Calculated properties

Crystal & Space group & System & Method & Remark & ¹⁷⁷Hf Fermi contact hyperfine interaction [MHz] & Axial part (A∥ − A_iso)/2 of the ¹⁷⁷Hf hyperfine tensor [MHz] \\
\hline
monoclinic HfO2 & P21/c & Cu on Hf's site, charge -2, spin 1/2, about C1 symmetry, nucleus: Hf with 7 O at 1.99 to 2.27 Å, 3.73 Å from the atom with the most spin & DD-PBE0 on HSE06 geometries & hardly checked against measurements for such a metal; the isotropic part lacks core polarization & 6.32 & 0.63 \\